Computed values

Within r2SCAN+D3(BJ), the neutral Al vacancy (site 2 of 4) in trigonal Al2Ga2TeSe3 (No. 156) (supercell of 48 atoms) is found to have an average outward displacement of the defect's nearest neighbors of -0.055 Å and a largest displacement magnitude among host-lattice atoms of 0.556 Å.
Within DFT-PBEsol, the neutral Si vacancy (site 2 of 13) in rhombohedral GeSi13 (No. 160) (supercell of 42 atoms) is found to have an average outward displacement of the defect's nearest neighbors of -0.483 Å and a largest displacement magnitude among host-lattice atoms of 1.127 Å.
Within DFT-PBEsol, a neutral vanadium-on-Ta antisite defect in tetragonal VTaO5 (No. 129) (supercell of 28 atoms) is found to have an average outward displacement of the defect's nearest neighbors of -0.088 Å and a largest displacement magnitude among host-lattice atoms of 0.178 Å.
A neutral Ga-on-P antisite defect (site 2 of 2) in tetragonal Ga4P3Sb (No. 121) (supercell of 32 atoms) was studied in DFT (r2SCAN), where its average outward displacement of the defect's nearest neighbors equals 0.069 Å and its largest displacement magnitude among host-lattice atoms equals 0.131 Å.
Within rVV10, the neutral I vacancy (site 3 of 4) in triclinic TeI4 (No. 2) (supercell of 30 atoms) is found to have an average outward displacement of the defect's nearest neighbors of -0.053 Å and a largest displacement magnitude among host-lattice atoms of 0.228 Å.
A neutral Mg-on-Au antisite (9-fold site) in SrMg6Au4 (P-6m2) (33-atom cell) was studied in DFT (r2SCAN), where its average outward displacement of the defect's nearest neighbors equals 0.125 Å and its largest displacement magnitude among host-lattice atoms equals 0.135 Å.
Within DFT-PBEsol, the neutral Mn vacancy in cubic Mn3Cr4CeO12 (No. 204) (supercell of 40 atoms) (remark: not the ground state) is found to have an average outward displacement of the defect's nearest neighbors of 0.181 Å and a largest displacement magnitude among host-lattice atoms of 0.209 Å.
Within DFT (r2SCAN), the neutral Mo vacancy in tetragonal PdPt6Mo (No. 123) (supercell of 32 atoms) is found to have an average outward displacement of the defect's nearest neighbors of -0.019 Å and a largest displacement magnitude among host-lattice atoms of 0.031 Å.